DFT results

tetragonal Zr<sub>5</sub>Ru [No. 123] | DFT-r2SCAN | average volume per atom 21.2 Å³/atom